Calculated properties

transition-state theory on optB88-vdW//r2SCAN+rVV10 (no better than guessing on published processes) predicts that the initial uptake of (cyclopentadienyl)tris(dimethylamido)hafnium after the inhibitor benzenethiol (100 Pa; a layer with a one-molecule gap in each cell wherever it stays) on clean Cu(111) surface versus an a-SiO2 surface with 4.1 OH groups per nm² (gas-phase precursor at a pressure of 10 Pa) (remark: r2SCAN+rVV10 missed its lab check on sticking probabilities; first steps on ideal surfaces, not a film's selectivity; one patch of a glass that a learned potential made; the limits are for a further step that takes 1 s or no time; the slab has a lower form; this approach missed its lab check on selectivity; uptake on Cu(111) is rough) has a lower bound on the base-10 logarithm of the uptake rate on Cu(111) relative to SiO2 at 150 °C of -28.4, a lower bound on the base-10 logarithm of the uptake rate on Cu(111) relative to SiO2 at 250 °C of -24.2, an upper limit of log10 of the uptake rate on Cu(111) over that on SiO2 at 150 °C of -17.8 and an upper limit of log10 of the uptake rate on Cu(111) over that on SiO2 at 250 °C of -15.6.